Calculated properties

Calculations on trivalent Si center back-bonded to two Si atoms and one O atom near the Si(001)/Al2O3 interface (0.6 Å into the Si from interface 2, the lower (001) face of Si against Al2O3, total charge 0, reaction: Si• + NH3 → Si-NH2 + H) with RPBE (remark: one path at one site in one model; the bonds that change differ from those named; the released atom ends up bonded, not free; not checked against measurements) yield a reverse barrier of 0.87 eV. Calculations on the etch step *GaCl2 + HCl(g) → *GaCl2-Cl + H (on 1 N), where Cl is shared with Ga and Ga (HCl splitting its H-Cl bond) on GaN (0001) slab carrying 0.75 Cl per top Ga (in-plane supercell area: 1.05 nm2) with HSE06-D3(BJ)//r2SCAN+rVV10 (remark: not checked against measurements; a higher saddle may lie on the way; a lower path may exist; the polar slab has an unscreened field; the saddle covers only a later part of the step; the saddle covers only part of the step) yield a reverse barrier of 1.06 eV. With hybrid DFT (HSE06), we obtain for a Ge dangling bond back-bonded to three Si atoms near the SiO2/relaxed Si0.75Ge0.25(001) interface (0.5 Å into the Si0.75Ge0.25 from interface 2, total charge 0, reaction: Ge• + HF → Ge-F + H) (remark: one path at one site in one model; the released atom ends up bonded, not free; the products have a lower arrangement; not checked against measurements) a reverse barrier of 1.26 eV and a reaction energy (final less initial state) of 0.06 eV. Calculations on the reaction BH3(g) → BH2* + H* (dissociative adsorption) at the two atoms of one dimer (bare Si and bare Si) on otherwise chlorine-covered silicon (001)-(2×1) surface (2.36 nm² simulation cell) with HSE06-D3(BJ)//r2SCAN+rVV10 with a ωB97M-V cluster correction (remark: r2SCAN+rVV10 missed its lab check on barriers; a higher saddle may lie on the way; the saddle covers only a later part of the step; the saddle covers only part of the step) yield a reverse barrier of 0.10 eV. Calculations on the etch step (*Si)SiCl3 → *SiCl + SiCl2(g) (SiCl2 leaving; once the site has reacted with 2 HCl) on (100) surface of Si0.5Ge0.5 in the 2×1 reconstruction with one Cl at each end of every dimer (the Si whose bonds of 2.04 Å and 2.38 Å are severed, initially bonded to Cl (2.04, 2.04, 2.04 Å) and Si (2.38 Å), simulation cell of 1.22 nm²) with rev-vdW-DF2//r2SCAN+rVV10 (remark: r2SCAN+rVV10 missed its lab check on barriers; includes the strain of a crowded layer; may include the relief of strain in an etched pit; one random arrangement of the alloy) yield a reverse barrier (from the adsorbed products) of 0.40 eV. With r2SCAN+rVV10, we obtain for the etch step F(g) → F (on its neighbour Ge), with none of the surface's bonds parted (the first reaction of F• near the Ge-Ge back bond of (*Ge)2GeBr2; once the site has reacted with 1 Br2) on Ge(100)(2×1)-Br, one Br atop each dimer atom (in-plane supercell area: 1.28 nm2) (remark: this method missed its lab check on barriers; a barrierless path may exist; another bond may react more easily; includes the strain of a crowded layer; its electronic state is in doubt; one ligand starts as a bridge to another atom; semilocal DFT tends to lower or remove radicals' barriers; the etchant has already bound at the start; the saddle covers only part of the step; the saddle may be that of another motion) a reverse barrier of 0.21 eV. Calculations on the etch step PF3(g) → F (on 1 Si) + PF2 (on 1 N and 1 Si) (PF3 breaking its P-F bond) on uncovered (0001) surface of beta-phase Si3N4 (lateral cell size: 1.50 nm²) with HSE06-D3(BJ)//r2SCAN+rVV10 (remark: not checked against measurements; a barrierless path may exist; the path starts from an adduct; the saddle covers only a later part of the step; the saddle covers only part of the step; the surface is metastable, as it has a lower form) yield a reverse barrier of 3.10 eV. Calculations on the etch step PF3(g) → F (on 1 Al) + PF2 (on 2 Al and 1 O) (PF3 breaking its P-F bond) on pristine (1-102) facet of α-Al2O3 (lateral cell size: 1.22 nm²) with HSE06-D3(BJ)//r2SCAN+rVV10 (remark: not checked against measurements; the path starts from an adduct; the saddle covers only a later part of the step; the saddle covers only part of the step) yield a reverse barrier of 0.16 eV. Calculations on a Ge dangling bond (backed by two Ge and one O) near the interface of GeO2 on Ge(001) (0.9 Å into the Ge from interface 1, total charge 0, reaction: among the atoms of Ge-H + HCl, a step that breaks Ge-H and O-H and forms Ge-Cl and H-H) with DFT (r2SCAN) (remark: one path at one site in one model; a more direct path may be much lower; the products have a lower arrangement; not checked against measurements) yield a reverse barrier of 0.15 eV. Calculations on the reaction Zr(NMe2)4 → Zr(NMe2)3* + NMe2* (dissociative adsorption) on clean ZnO(10-10) (wurtzite) (1.34 nm² simulation cell) with r2SCAN+rVV10 (remark: this method missed its lab check on barriers; a higher saddle may lie on the way; crowded by its periodic images; the saddle covers only a later part of the step; the saddle covers only part of the step) yield a reverse barrier of 0.05 eV. With HSE06-D3(BJ)//r2SCAN+rVV10, we obtain for the reaction O-H* + ZrCp(NMe2)3 → O-Zr(NMe2)3* + CpH (first ligand exchange) on α-cristobalite SiO2(101) with a single-silanol surface concentration of 4.9 × 10¹⁴ cm⁻² (computational cell spanning 1.63 nm^2) (remark: r2SCAN+rVV10 missed its lab check on barriers; a barrierless path may exist; a higher saddle may lie on the way; other bonds change too) a reverse barrier (from the adsorbed products) of 1.36 eV. Calculations on trivalent Si center back-bonded to two Si atoms and one O atom near the Si(001)/HfO2 interface (0.4 Å into the Si from interface 1, the upper (001) face of Si against HfO2, total charge 0, reaction: Si• + NH3 → Si-NH2 + H) with r2SCAN+rVV10 (remark: one path at one site in one model; the bonds that change differ from those named; the released atom ends up bonded, not free; the products have a lower arrangement; not checked against measurements) yield a reverse barrier of 0.44 eV. With rev-vdW-DF2//r2SCAN+rVV10, we obtain for the ligand transfer Cl* + SiI(CH3)3 → I* + SiCl(CH3)3, which hands I to a top Hf atom (originally bonded to 4 O and 3 Cl) on chlorinated monoclinic HfO2(-111), with 9.2 Cl per nm² (1.31 nm² cell) (remark: r2SCAN+rVV10 missed its lab check on barriers; a far lower form of the product probably exists; a lower path may exist; includes the strain of a crowded layer) a reverse barrier (from an intermediate) of 0.30 eV. With r2SCAN+rVV10, we obtain for a Si dangling bond (backed by two Si and one Ge, a centre of the Pb family) near the interface of Si0.5Ge0.5(001)/SiO2 interface with Si0.5Ge0.5 pseudomorphically strained to Si (0.9 Å into the Si0.5Ge0.5 from interface 1, total charge 0, reaction: Si-H + H2O → Si-OH + H2) (remark: one path at one site in one model; not checked against measurements) a reverse barrier of 1.83 eV.